DFT results

crystal  space group  case  method  remark  defect formation enthalpy ΔHf [eV]
Sc2Ru3Ni  R-3m  neutral O interstitial, 24-atom cell, from the pure elements  OFR2  doubtful: it includes the strain energy of another functional's geometry  -1.71
Mo5VGe2  P-4m2  neutral v_V center, 32 atoms per supercell, pure elements as reference  PBEsol  doubtful  2.74
ScRhCu4  F-43m  neutral Sc-on-Cu antisite, 24-atom cell, from the pure elements  HSE06  doubtful: it includes the strain energy of another functional's geometry  0.08
Sb3Se4  R-3m  neutral V_Sb center (site 1 of 2), Se-rich limit, 49-atom supercell  r2SCAN+D4  doubtful: it includes the strain energy of another functional's geometry  -1.83
IrPtBaGe2  I-4m2  neutral Ir_i center, 25 atoms per supercell, pure elements as reference  PBEsol  -  1.77
In5Te6  C2/m  neutral C_i center, In-rich limit, 33-atom supercell  vdW-DF2  doubtful: it includes the strain energy of another functional's geometry  3.54
AlCdCuS3  Cm  neutral Al_Cu center, 36 atoms per supercell, pure elements as reference  SevenNet-l3i5 (machine-learned potential)  -  -0.22
Al3Ru6Nb2Ti  I4/mmm  neutral V_Ru center (next to 4 Al and 4 Nb), 24 atoms per supercell, pure elements as reference  HSE06  doubtful: it includes the strain energy of another functional's geometry  2.96
Al3PAsSb  P3m1  neutral V_As center (site 2 of 2), 48 atoms per supercell, pure elements as reference  PET-OMat-S+D3(BJ) (machine-learned potential)  -  3.48
GaFeMn2C  P4/mmm  neutral V_Fe center, 30 atoms per supercell, pure elements as reference  r2SCAN  -  0.92
PtTiS3Se  Cm  neutral Ti_Pt center, 36 atoms per supercell, pure elements as reference  HSE06+D3(BJ)  doubtful: it includes the strain energy of another functional's geometry  -2.97
Si2Te  -  neutral Si-on-Te antisite in a sheet, 24-atom cell, Si-rich  PBEsol  -  1.23